Task: estimate the r2SCAN+U result for Fe3(BO3)2 in No. 58.
Answer: gravimetric heat capacity at constant volume (298 K) 0.645 J/(g K)

Q: What does r²SCAN give for RuIrF6 in No. 148?
A: The gravimetric heat capacity at constant volume (298 K) is 0.393 J/(g K).

Q: What does r²SCAN give for BiCu2O2(AsO4) in No. 62?
A: The gravimetric heat capacity at constant volume (298 K) is 0.379 J/(g K).

Task: estimate the r²SCAN result for AgIn(SeO4)2 in No. 12.
Answer: gravimetric heat capacity at constant volume (298 K) 0.441 J/(g K)

Q: What does r²SCAN give for BaHo2O4 in No. 62?
A: The gravimetric heat capacity at constant volume (298 K) is 0.279 J/(g K).

Task: estimate the r²SCAN result for AgBS2 in No. 122.
Answer: gravimetric heat capacity at constant volume (298 K) 0.441 J/(g K)

Task: estimate the r²SCAN result for rhombohedral DyOF.
Answer: gravimetric heat capacity at constant volume (298 K) 0.314 J/(g K)

Task: estimate the r²SCAN result for Na3GaS3 in No. 14.
Answer: gravimetric heat capacity at constant volume (298 K) 0.690 J/(g K)

Task: estimate the r2SCAN+U result for NaTiF4 in No. 60.
Answer: gravimetric heat capacity at constant volume (298 K) 0.862 J/(g K)

Q: What does r²SCAN give for SrBiO2I in No. 63?
A: The gravimetric heat capacity at constant volume (298 K) is 0.243 J/(g K).

Task: estimate the r2SCAN+rVV10 result for ordered Mg0.5Cd0.5Te in No. 26.
Answer: gravimetric heat capacity at constant volume (298 K) 0.244 J/(g K)

Task: estimate the r2SCAN+rVV10 result for BaB2Se4 in No. 9.
Answer: gravimetric heat capacity at constant volume (298 K) 0.306 J/(g K)